First-principles data

orthorhombic LaThZn₄ in No. 51, 2:2 superlattice / MACE-MPA-0 (machine-learned potential) / bulk elastic modulus 52 GPa
cubic CrFe in No. 221, 1:1 superlattice / PBEsol / bulk elastic modulus 254 GPa
ZrSnS3Te in P1, 1 + 1 superlattice / PET-OMAD-S (machine-learned potential) / bulk elastic modulus 11 GPa
trigonal AlInGa₂SbAs₃ in No. 156, 3:3 superlattice / SevenNet-0+D3(BJ) (machine-learned potential) / bulk elastic modulus 54 GPa
tetragonal VGeO₄ in No. 113, 2:2 superlattice / SevenNet-0 (machine-learned potential) / bulk elastic modulus 210 GPa
trigonal GaAlBiSb in No. 156, 1:1 superlattice / PET-OMat-S (machine-learned potential) / bulk elastic modulus 40 GPa
HfZrN in Cmmm, 1 + 1 superlattice / SevenNet-l3i5 (machine-learned potential) / bulk elastic modulus 172 GPa
tetragonal FeCo₂Ni in No. 123 / MEAM (force field) / bulk elastic modulus 214 GPa